DFT results

Within ωB97X-D3(BJ), the transition state of the gas-phase protolysis Ti(N(CH3)2)4 + (CH3)2NNH2 → Ti(CH3N(CH3)NH)(N(CH3)2)3 + HN(CH3)2 (along the singlet reaction coordinate) is found to have a r(H–N) for the bond being formed of 1.34 angstrom and a Mayer bond order of the incipient H···N bond of 0.39.
Within ωB97X-D3(BJ), the gas-phase protolysis NiCp(NO) + N2H4 → Ni(NH2NH)(NO) + CpH is found to have an internuclear distance of the reacting H–N bond in the second reactant of 1.02 angstrom and a Mayer bond order of the second reactant's reacting hydrogen–nitrogen bond of 0.99.
Within ωB97X-D3(BJ), the product complex of the gas-phase protolysis Nb(N(CH3)2)5 + CH3CH(CH3)OH → Nb(CH3CH(CH3)O)(N(CH3)2)4 + HN(CH3)2 (singlet) is found to have a H–N separation for the bond created by the reaction of 1.02 angstrom and a Mayer bond order of the new H–N bond made by the reaction of 0.92.
the product complex of the gas-phase protolysis Ir(Me-amd)(CO)2 + CH3OH → Ir(CH3O)(CO)2 + HMe-amd (singlet; HMe-amd: N,N'-dimethylacetamidine, Me-amd: N,N'-dimethylacetamidinate) was studied in ωB97X-D3(BJ), where its H–N separation for the bond created by the reaction equals 1.04 angstrom and its Mayer bond order of the new H–N bond made by the reaction equals 0.89.
Within ωB97X-D3(BJ), the transition state of the gas-phase protolysis Ta(N(CH3)2)5 + CH3CH(CH3)OH → Ta(CH3CH(CH3)O)(N(CH3)2)4 + HN(CH3)2 (along the singlet reaction coordinate) is found to have a r(H–N) for the bond being formed of 1.48 angstrom and a Mayer bond order of the incipient H···N bond of 0.26.